Relaxed structures from a DFT study of interstitial Na at the threading mixed (a+c) dislocation in GaN (P63mc)

They can include metastable forms and reference structures, such as a clean host or a free molecule. Learned potentials proposed many of the starting structures, and made any amorphous part.

The defect in the dipole's cell (Ga336N336Na, charge +1), relaxed in r2SCAN:
673
Lattice="19.2073 -19.3712 2.4399 18.9034 19.3712 -3.2153 0 0 10.3674" pbc="T T T"
N 21.718 9.211 -1.771
N 16.972 11.989 -1.836
N 23.352 11.99 -1.786
N 15.658 14.814 -1.764
N 20.192 11.975 -1.741
Ga 13.665 10.177 -1.558
N 18.835 14.747 -1.634
N 21.972 14.756 -1.621
Ga 28.039 7.45 -1.511
Ga 26.454 10.162 -1.372
N 20.665 17.538 -1.405
N 17.497 17.579 -1.389
Ga 16.901 10.105 -1.263
Ga 15.356 12.922 -1.28
Ga 24.912 7.424 -1.203
Ga 23.308 10.154 -1.175
Ga 24.953 12.915 -1.18
Ga 26.612 4.719 -1.131
Ga 18.548 7.345 -1.138
Ga 21.759 7.384 -1.085
Ga 20.127 10.122 -1.138
Ga 18.607 12.879 -1.101
Ga 21.799 12.901 -1.075
Ga 20.328 4.612 -0.918
Ga 23.502 4.649 -0.944
Ga 17.358 15.7 -0.939
Ga 20.444 15.673 -0.908
Ga 28.582 2.091 -0.796
Ga 25.437 1.923 -0.709
Ga 19.141 18.468 -0.675
Ga 35.348 0.981 -0.602
Ga 32.2 1.254 -0.6
Ga 19.128 1.826 -0.633
Ga 22.284 1.869 -0.645
Ga 30.277 -0.513 -0.478
Ga 24.174 -0.881 -0.351
Ga 27.295 -0.786 -0.379
N 32.572 4.785 -0.375
N 7.085 4.646 -0.279
Ga 12.849 0.543 -0.13
Ga 34.171 3.789 -0.103
N 10.357 4.582 -0.113
N 8.862 7.403 -0.069
Ga 29.162 -3.56 0.048
Ga 9.888 0.846 0.032
Ga 6.745 0.917 0.046
Ga 3.585 0.925 0.066
N 10.526 10.223 0.09
N 12.119 7.331 0.218
Ga 16.774 -3.798 0.305
Ga 5.452 3.701 0.268
Ga 8.659 3.669 0.332
N 29.545 4.81 0.261
N 13.719 4.413 0.401
Ga 7.21 6.474 0.45
N 27.976 7.475 0.429
N 13.736 10.162 0.418
Ga 11.929 3.578 0.557
Ga 10.427 6.418 0.637
N 15.331 7.28 0.592
N 26.407 10.186 0.572
Ga 31.193 -6.231 0.66
N 12.2 -4.773 0.72
Ga 31.184 4.113 0.704
N 24.89 7.42 0.743
N 16.927 10.115 0.704
N 15.409 12.97 0.695
Ga 15.39 -6.587 0.825
N 26.587 4.695 0.81
N 18.567 7.328 0.825
N 20.123 10.132 0.819
N 23.283 10.167 0.775
N 24.903 12.949 0.769
N 10.643 -7.439 0.88
N 17.124 4.506 0.922
Ga 29.602 6.617 0.88
N 21.759 7.375 0.869
Ga 12.076 9.205 0.863
N 18.597 12.917 0.86
N 21.766 12.929 0.879
N 20.356 4.582 1.042
N 23.513 4.628 1.006
Ga 13.672 6.289 1.018
N 17.222 15.732 1.014
N 20.373 15.71 1.045
N 33.528 -1.608 1.082
Ga 28.019 9.278 1.058
Ga 13.748 11.989 1.089
N 7.557 -7.389 1.236
Ga 13.84 -4.06 1.179
N 25.471 1.895 1.249
N 28.649 2.018 1.156
Ga 15.29 9.155 1.198
Ga 12.274 -6.583 1.329
N 9.234 -4.667 1.266
N 32.259 1.386 1.345
N 16.004 1.641 1.344
N 19.156 1.783 1.325
N 22.316 1.838 1.312
Ga 26.499 6.538 1.311
Ga 24.883 9.249 1.342
N 19.081 18.5 1.276
Na 31.249 -2.843 1.444
N 35.386 1.065 1.361
Ga 28.186 3.849 1.401
Ga 16.954 6.395 1.405
Ga 18.523 9.188 1.414
Ga 16.973 11.956 1.379
Ga 23.357 11.989 1.449
Ga 10.692 -9.239 1.496
N 6.183 -4.609 1.501
N 30.334 -0.556 1.451
Ga 20.191 6.447 1.548
Ga 23.369 6.482 1.518
Ga 21.726 9.221 1.461
Ga 20.185 11.966 1.487
Ga 15.633 14.745 1.548
Ga 33.802 -3.374 1.587
N 11.205 -1.984 1.56
N 21.053 -0.961 1.643
N 24.2 -0.913 1.603
N 27.294 -0.784 1.567
Ga 15.599 3.512 1.581
Ga 18.789 14.732 1.613
Ga 21.947 14.743 1.615
N 8.071 -1.847 1.686
N 14.756 -1.363 1.696
N 17.886 -1.055 1.71
Ga 18.803 3.652 1.738
Ga 25.122 3.746 1.675
Ga 9.169 -6.504 1.779
Ga 10.836 -3.821 1.847
N 4.919 -1.83 1.771
Ga 35.23 -0.782 1.807
N 12.83 0.573 1.799
Ga 21.988 3.7 1.761
N 34.146 3.884 1.832
Ga 17.488 17.55 1.844
Ga 20.644 17.518 1.827
N 22.974 -3.707 1.913
N 26.126 -3.659 1.93
N 29.169 -3.411 1.947
N 19.842 -3.749 2.001
Ga 32.152 -0.439 1.964
N 3.611 0.948 2.02
N 6.769 0.944 1.999
N 9.903 0.888 1.983
Ga 23.948 0.959 2.027
Ga 27.122 1.078 1.975
Ga 30.37 1.574 2.05
N 23.075 -14.723 2.128
N 24.793 -6.461 2.138
Ga 7.785 -3.706 2.138
Ga 17.659 0.831 2.094
Ga 20.79 0.913 2.064
N 19.905 -14.721 2.202
N 24.827 -11.968 2.246
N 23.26 -9.229 2.246
N 21.604 -6.49 2.168
N 16.753 -3.882 2.241
Ga 14.651 0.579 2.243
Ga 33.879 2.045 2.163
N 5.476 3.725 2.225
N 21.628 -11.982 2.268
N 20.085 -9.25 2.35
N 26.48 -9.196 2.301
N 28.04 -6.383 2.279
Ga 4.67 -3.689 2.267
Ga 25.829 -1.779 2.333
Ga 28.914 -1.587 2.308
N 8.691 3.705 2.294
N 16.785 -14.659 2.397
N 18.472 -11.971 2.433
N 18.46 -6.541 2.359
Ga 19.532 -1.883 2.423
Ga 22.681 -1.837 2.357
Ga 12.879 -1.399 2.401
Ga 9.716 -0.998 2.385
N 7.233 6.492 2.409
Ga 16.379 -2.036 2.523
Ga 3.383 -0.916 2.507
Ga 6.542 -0.925 2.458
N 11.965 3.604 2.516
N 31.052 3.745 2.515
Ga 19.627 -18.445 2.551
N 16.93 -9.259 2.613
Ga 24.598 -4.585 2.628
N 10.465 6.436 2.603
Ga 21.485 -15.678 2.735
N 31.394 -6.289 2.696
Ga 21.452 -4.625 2.667
Ga 27.833 -4.467 2.714
Ga 11.568 1.705 2.713
Ga 8.396 1.824 2.728
Ga 5.23 1.857 2.72
N 15.334 -11.937 2.752
Ga 23.219 -7.374 2.821
N 15.331 -6.561 2.763
Ga 18.367 -4.686 2.844
Ga 2.071 1.857 2.752
N 29.543 6.538 2.818
N 12.122 9.201 2.836
Ga 18.344 -15.669 2.854
Ga 20.063 -12.915 2.945
Ga 23.223 -12.904 2.852
Ga 21.689 -10.153 2.929
Ga 24.867 -10.123 2.898
Ga 20.074 -7.412 2.936
Ga 26.425 -7.321 2.864
Ga 7.106 4.619 2.942
Ga 32.663 4.682 2.876
Ga 28.079 -10.104 3.023
N 13.783 -9.241 3.007
N 13.72 -3.775 2.996
N 13.735 6.301 2.996
N 27.97 9.242 2.999
Ga 18.546 -10.162 3.114
Ga 29.668 -7.25 3.112
Ga 10.363 4.537 3.1
Ga 8.848 7.382 3.147
N 13.749 12.047 3.057
Ga 16.939 -12.882 3.182
N 12.202 -11.894 3.198
Ga 16.959 -7.441 3.226
N 15.318 9.166 3.17
N 12.211 -6.526 3.268
Ga 15.307 -4.722 3.32
N 28.094 3.74 3.342
N 26.447 6.487 3.255
N 24.855 9.231 3.288
Ga 10.481 10.187 3.296
N 16.978 11.987 3.345
Ga 15.409 -10.141 3.444
N 10.635 -9.206 3.437
N 33.297 -3.52 3.378
N 16.98 6.379 3.37
Ga 12.079 7.298 3.428
N 18.535 9.191 3.374
N 21.718 9.213 3.413
N 20.188 11.981 3.444
N 23.35 11.993 3.398
N 15.535 3.523 3.519
Ga 29.687 4.75 3.511
N 20.181 6.426 3.505
N 23.338 6.448 3.467
N 15.546 14.827 3.477
Ga 13.831 -12.794 3.596
Ga 31.776 -4.682 3.638
N 25.066 3.684 3.622
Ga 13.754 4.417 3.638
Ga 13.687 10.142 3.647
N 18.771 14.764 3.567
N 21.951 14.76 3.567
Ga 13.835 -7.445 3.665
N 9.107 -6.461 3.722
N 18.763 3.622 3.696
N 21.942 3.657 3.715
Ga 28.038 7.451 3.674
N 10.737 -3.735 3.782
N 35.16 -0.8 3.753
Ga 15.298 7.282 3.806
Ga 26.454 10.163 3.812
N 20.654 17.538 3.781
N 17.481 17.571 3.796
Ga 12.264 -10.104 3.866
N 32.118 -0.57 3.875
N 27.087 0.985 3.938
Ga 16.907 10.103 3.925
Ga 15.367 12.915 3.923
Ga 12.349 -4.727 3.967
N 17.614 0.79 4.043
N 20.743 0.863 4.017
N 23.899 0.902 3.983
N 30.31 1.363 3.981
Ga 18.551 7.344 4.047
Ga 24.913 7.424 3.981
Ga 20.127 10.126 4.047
Ga 23.308 10.156 4.009
Ga 24.951 12.915 4.005
Ga 10.71 -7.415 4.125
N 7.712 -3.655 4.083
N 33.856 2.091 4.109
Ga 17.08 4.553 4.138
Ga 26.614 4.717 4.054
Ga 21.759 7.385 4.1
Ga 18.601 12.888 4.087
Ga 21.795 12.903 4.111
N 4.605 -3.647 4.217
N 14.614 0.551 4.175
Ga 23.505 4.648 4.241
N 22.646 -1.888 4.312
N 25.818 -1.837 4.292
N 28.978 -1.74 4.28
Ga 33.531 -1.663 4.349
N 12.824 -1.322 4.336
N 9.654 -0.945 4.344
Ga 20.331 4.611 4.267
Ga 17.218 15.699 4.251
Ga 20.404 15.674 4.276
N 19.488 -1.938 4.377
N 6.479 -0.878 4.413
Ga 28.589 2.089 4.395
N 19.652 -18.412 4.507
Ga 7.584 -7.386 4.478
Ga 9.263 -4.69 4.511
N 16.38 -2.114 4.473
N 3.323 -0.876 4.46
Ga 22.291 1.867 4.539
Ga 25.448 1.917 4.48
Ga 19.118 18.458 4.509
N 21.417 -4.665 4.618
N 24.609 -4.621 4.587
Ga 35.369 0.999 4.603
Ga 32.213 1.276 4.623
Ga 15.982 1.714 4.568
Ga 19.132 1.824 4.551
N 21.501 -15.655 4.688
Ga 6.175 -4.623 4.739
N 27.902 -4.544 4.699
Ga 30.312 -0.505 4.701
N 11.504 1.791 4.671
N 2.015 1.893 4.704
N 5.182 1.895 4.674
N 8.354 1.872 4.684
N 18.351 -15.63 4.803
N 23.232 -12.888 4.806
N 23.203 -7.389 4.775
N 26.436 -7.342 4.828
N 18.295 -4.744 4.787
Ga 11.153 -2.07 4.794
Ga 24.198 -0.885 4.834
Ga 27.339 -0.805 4.824
N 32.564 4.778 4.81
N 20.054 -12.898 4.894
N 21.675 -10.151 4.88
N 24.874 -10.121 4.855
N 20.031 -7.432 4.883
Ga 8.041 -1.88 4.914
Ga 14.73 -1.282 4.934
Ga 17.871 -0.994 4.933
Ga 21.04 -0.924 4.871
N 7.084 4.643 4.903
N 28.105 -10.11 4.988
Ga 4.894 -1.85 5.001
N 16.908 -12.857 5.123
N 18.51 -10.162 5.058
N 29.723 -7.287 5.084
Ga 22.98 -3.675 5.142
Ga 26.177 -3.627 5.147
Ga 12.851 0.542 5.053
Ga 34.174 3.798 5.085
N 10.358 4.58 5.071
N 8.858 7.393 5.112
N 16.89 -7.474 5.168
Ga 19.84 -3.71 5.235
Ga 9.89 0.846 5.216
Ga 6.747 0.917 5.23
Ga 18.13 -17.482 5.273
N 15.191 -4.814 5.256
Ga 29.459 -3.542 5.349
Ga 3.589 0.926 5.251
N 10.513 10.194 5.266
Ga 19.965 -14.745 5.437
Ga 23.115 -14.745 5.358
N 15.35 -10.165 5.385
Ga 21.608 -6.462 5.4
Ga 24.784 -6.431 5.365
N 31.399 -4.422 5.439
N 29.546 4.802 5.449
N 12.119 7.327 5.401
N 13.754 -12.851 5.536
Ga 21.661 -11.986 5.501
Ga 24.837 -11.974 5.472
Ga 23.267 -9.214 5.475
Ga 26.465 -9.19 5.522
Ga 28.012 -6.382 5.492
Ga 16.78 -3.798 5.489
Ga 5.452 3.7 5.452
Ga 8.66 3.668 5.516
Ga 16.866 -14.694 5.64
Ga 20.113 -9.237 5.587
N 13.76 -7.482 5.604
Ga 18.484 -6.511 5.6
N 13.722 4.411 5.587
Ga 7.208 6.47 5.633
N 27.976 7.472 5.613
N 13.725 10.178 5.618
Ga 18.526 -11.981 5.673
Ga 11.93 3.578 5.741
N 12.2 -10.138 5.805
Ga 10.427 6.415 5.821
N 15.33 7.285 5.779
N 26.407 10.185 5.756
Ga 16.978 -9.268 5.855
N 12.2 -4.773 5.904
Ga 31.18 4.096 5.901
N 24.89 7.418 5.927
N 16.924 10.12 5.889
N 15.386 12.957 5.884
Ga 15.395 -11.973 5.994
Ga 15.391 -6.587 6.008
Ga 31.279 -6.375 5.952
N 26.59 4.69 5.996
N 18.567 7.33 6.009
Ga 12.074 9.204 6.048
N 20.122 10.133 6.003
N 23.282 10.167 5.959
N 18.587 12.913 6.045
N 24.902 12.948 5.953
N 10.642 -7.438 6.064
N 17.124 4.507 6.107
Ga 29.601 6.611 6.065
N 21.76 7.374 6.053
N 21.762 12.929 6.063
N 20.357 4.582 6.226
N 23.517 4.623 6.191
Ga 13.672 6.29 6.202
Ga 28.018 9.276 6.242
N 17.164 15.724 6.201
N 20.353 15.708 6.228
Ga 13.84 -9.269 6.251
N 33.51 -1.666 6.277
N 28.649 2.007 6.343
Ga 13.687 12.051 6.278
Ga 12.268 -11.93 6.443
N 7.556 -7.388 6.42
Ga 13.841 -4.061 6.362
N 25.485 1.878 6.436
Ga 15.279 9.17 6.382
Ga 12.275 -6.583 6.513
N 9.231 -4.666 6.45
Ga 33.184 -3.552 6.536
N 16.005 1.642 6.528
N 19.159 1.783 6.509
N 22.321 1.836 6.496
Ga 26.499 6.534 6.495
Ga 24.883 9.248 6.526
N 19.062 18.494 6.462
N 30.3 -0.536 6.626
N 35.375 1.024 6.557
N 32.252 1.318 6.554
Ga 28.185 3.836 6.589
Ga 16.952 6.398 6.589
Ga 18.519 9.192 6.597
Ga 21.725 9.221 6.644
Ga 16.952 11.968 6.564
Ga 23.354 11.989 6.632
Ga 15.47 14.79 6.616
Ga 10.691 -9.239 6.68
N 6.176 -4.608 6.686
N 11.204 -1.984 6.744
Ga 20.191 6.448 6.732
Ga 23.37 6.479 6.701
Ga 20.178 11.968 6.67
N 21.061 -0.962 6.826
N 24.218 -0.92 6.787
N 27.349 -0.846 6.767
Ga 15.596 3.513 6.762
Ga 18.747 14.736 6.771
Ga 21.934 14.744 6.793
N 8.069 -1.847 6.87
N 14.758 -1.362 6.88
N 17.889 -1.054 6.894
Ga 18.803 3.653 6.921
Ga 21.99 3.698 6.944
Ga 25.127 3.736 6.858
Ga 9.169 -6.503 6.963
Ga 10.835 -3.821 7.031
N 4.914 -1.83 6.955
Ga 35.174 -0.851 6.994
N 12.831 0.573 6.982
N 34.144 3.863 7.016
Ga 17.457 17.536 7.009
Ga 20.631 17.516 7.005
N 22.998 -3.708 7.095
N 26.188 -3.67 7.101
Ga 32.106 -0.59 7.121
N 18.069 -17.45 7.225
N 19.851 -3.748 7.184
N 3.608 0.946 7.205
N 6.768 0.943 7.183
N 9.903 0.887 7.167
Ga 20.793 0.912 7.247
Ga 23.954 0.953 7.21
Ga 27.14 1.04 7.156
Ga 30.359 1.486 7.223
N 23.076 -14.723 7.312
N 24.799 -6.463 7.322
Ga 7.781 -3.706 7.322
N 29.454 -3.566 7.298
Ga 17.66 0.832 7.277
Ga 33.862 2.015 7.34
N 19.908 -14.718 7.386
N 24.825 -11.971 7.429
N 23.26 -9.228 7.429
N 21.608 -6.489 7.351
N 16.757 -3.881 7.424
Ga 14.651 0.58 7.427
N 5.474 3.722 7.409
N 21.629 -11.98 7.451
N 20.085 -9.248 7.533
N 26.476 -9.205 7.482
N 18.462 -6.54 7.542
N 28.041 -6.423 7.452
Ga 4.657 -3.689 7.451
Ga 22.69 -1.838 7.54
Ga 25.847 -1.789 7.52
Ga 29.013 -1.66 7.497
N 8.691 3.704 7.478
N 16.788 -14.655 7.582
N 18.473 -11.968 7.617
Ga 19.537 -1.883 7.606
Ga 12.879 -1.398 7.584
Ga 9.715 -0.998 7.569
Ga 6.539 -0.926 7.642
N 7.229 6.487 7.593
Ga 19.636 -18.44 7.739
Ga 16.381 -2.035 7.706
Ga 3.374 -0.918 7.692
N 11.965 3.604 7.7
N 31.062 3.749 7.712
N 16.93 -9.259 7.796
Ga 21.463 -4.624 7.849
Ga 24.621 -4.587 7.807
N 10.463 6.435 7.787
Ga 21.487 -15.677 7.92
N 15.331 -11.939 7.936
N 15.332 -6.56 7.946
N 31.331 -6.352 7.879
Ga 27.838 -4.519 7.876
Ga 11.568 1.705 7.897
Ga 8.395 1.823 7.912
Ga 2.064 1.853 7.936
Ga 5.227 1.855 7.904
Ga 18.349 -15.663 8.041
Ga 23.223 -12.905 8.036
Ga 23.22 -7.373 8.005
Ga 18.372 -4.685 8.026
N 29.543 6.539 8.002
N 12.11 9.206 8.021
Ga 20.064 -12.913 8.129
Ga 21.689 -10.152 8.113
Ga 24.864 -10.127 8.081
Ga 20.076 -7.411 8.12
Ga 26.42 -7.335 8.052
Ga 7.104 4.616 8.126
Ga 32.669 4.683 8.058
Ga 28.071 -10.12 8.207
N 13.782 -9.241 8.19
N 13.721 -3.775 8.179
N 13.732 6.304 8.179
N 27.97 9.242 8.182
Ga 18.547 -10.16 8.298
Ga 29.649 -7.296 8.314
Ga 10.363 4.536 8.284
Ga 8.844 7.377 8.331
N 13.696 12.109 8.252
Ga 16.939 -12.878 8.367
N 12.2 -11.896 8.382
Ga 16.959 -7.44 8.409
N 26.447 6.488 8.438
N 15.303 9.184 8.353
N 12.211 -6.526 8.452
Ga 15.309 -4.721 8.503
Ga 31.213 -4.453 8.453
N 33.1 -3.573 8.48
N 28.093 3.742 8.528
N 24.856 9.23 8.472
Ga 10.465 10.186 8.483
Ga 15.409 -10.142 8.628
N 10.635 -9.207 8.621
N 16.975 6.385 8.554
Ga 12.077 7.303 8.61
N 18.531 9.193 8.558
N 15.532 3.525 8.7
Ga 29.69 4.748 8.69
N 20.179 6.427 8.688
N 23.337 6.449 8.651
Ga 13.827 -12.798 8.779
Ga 13.836 -7.445 8.848
N 25.062 3.687 8.803
Ga 13.752 4.42 8.82
N 9.107 -6.461 8.905
N 35.113 -0.831 8.944
N 18.76 3.625 8.879
N 21.939 3.658 8.898
N 10.736 -3.736 8.965
Ga 15.291 7.292 8.986
Ga 12.263 -10.105 9.05
N 32.079 -0.598 9.063
N 27.069 0.993 9.114
Ga 12.35 -4.726 9.15
N 17.61 0.791 9.226
N 20.737 0.865 9.2
N 23.888 0.904 9.166
N 30.29 1.348 9.162
Ga 10.71 -7.416 9.309
N 7.71 -3.655 9.266
N 33.844 2.084 9.287
Ga 17.076 4.556 9.319
N 4.598 -3.648 9.4
Ga 33.462 -1.768 9.445
N 28.911 -1.726 9.44
N 14.612 0.552 9.359
N 22.627 -1.888 9.493
N 25.779 -1.84 9.474
N 12.822 -1.321 9.519
N 9.652 -0.945 9.528
N 19.479 -1.938 9.56
N 3.315 -0.878 9.644
N 6.476 -0.878 9.597
N 19.647 -18.419 9.693
Ga 7.583 -7.386 9.662
Ga 9.262 -4.69 9.694
N 16.375 -2.115 9.656
N 21.392 -4.67 9.798
N 24.543 -4.632 9.76
N 27.688 -4.602 9.814
Ga 15.979 1.717 9.751
N 21.498 -15.659 9.873
Ga 6.171 -4.622 9.922
N 11.502 1.792 9.854
N 2.009 1.89 9.888
N 5.179 1.895 9.858
N 8.352 1.872 9.867
N 18.347 -15.642 9.989
N 23.228 -12.893 9.989
N 24.864 -10.131 10.039
N 23.188 -7.397 9.959
N 26.403 -7.365 10.014
N 18.285 -4.746 9.97
Ga 11.152 -2.07 9.978
N 20.052 -12.903 10.078
N 21.67 -10.156 10.063
N 20.024 -7.436 10.067
Ga 8.039 -1.88 10.097
Ga 14.727 -1.282 10.117
Ga 17.865 -0.993 10.117
Ga 21.028 -0.922 10.054
N 18.507 -10.166 10.242
N 28.093 -10.124 10.172
Ga 4.888 -1.851 10.183
N 16.906 -12.864 10.308
N 29.662 -7.323 10.282
N 30.883 -4.477 10.283
Ga 22.945 -3.676 10.326
Ga 26.082 -3.634 10.34
N 16.887 -7.476 10.351
N 15.187 -4.815 10.439
Ga 19.827 -3.71 10.418
Ga 18.115 -17.5 10.456
Ga 23.112 -14.749 10.542
Ga 24.764 -6.436 10.547
Ga 19.96 -14.752 10.621
N 15.351 -10.165 10.568
Ga 21.599 -6.464 10.584
N 13.759 -12.849 10.718
Ga 21.657 -11.991 10.685
Ga 24.833 -11.98 10.656
Ga 23.261 -9.219 10.659
Ga 26.455 -9.202 10.706
Ga 27.968 -6.39 10.675
Ga 16.861 -14.704 10.822
Ga 20.109 -9.24 10.77
N 13.759 -7.483 10.788
Ga 18.48 -6.511 10.783
Ga 18.524 -11.986 10.856
N 12.2 -10.139 10.989
Ga 16.977 -9.268 11.038
Ga 15.397 -11.973 11.177
Ga 13.84 -9.27 11.434
Ga 12.269 -11.932 11.625
N 18.056 -17.459 12.408
